α-cristobalite SiO2(101) with a single-silanol density of 4.9 nm⁻², band of the O-H stretch of weakly hydrogen-bonded OH bonded to Si (the higher in wavenumber of 2 such; 2 modes per cell) at the reacting site before the step O-H* + BCl3 → O-BCl2* + HCl, slab model with a cell area of 1.6 nm² by PBEsol => mean length of the stretching bonds 0.979 Å
β-Si3N4(0001) with 6.0 NH2 and 6.0 NH per nm², band of the antisymmetric N-C stretch of CH3 bonded to N (mixed with the rock of CH3 bonded to N; 2 modes per cell) at the reacting site after the step N-H* + HfCp(NMe2)3 → N-Hf(C5H5)(NMe2)2* + HNMe2, 1.5 nm² cell by rev-vdW-DF2 (remark: the product may have lower forms) => mean length of the stretching bonds 1.456 Å
hydrogen-terminated silicon (100)-(2×1) with one hydrogen atom at each end of every dimer, band of the antisymmetric C-H stretch of CH3 bonded to O (mixed with the symmetric C-H stretch of CH3 bonded to C; 2 modes per cell) at the reacting site after the step Si-H* + Hf(MeCp)2Me(OMe) → Si-Hf(MeCp)2(OMe)* + CH4, slab model with a cell area of 1.2 nm² by r2SCAN+rVV10 (remark: the product may have lower forms) => mean length of the stretching bonds 1.097 Å, Cartesian force constant between the bond's two atoms (along the bond) 28.3 eV/Å²